{"compound": "Pd3InSn", "space_group": "C2/m, No. 12", "method": "r²SCAN+rVV10", "density of states within about 0.2 eV of the Fermi level [states/eV per atom]": 0.290}